orthorhombic MgZnSn4O10 [Amm2]
functional: revTPSS
calculated E_g^dir: 1.699 eV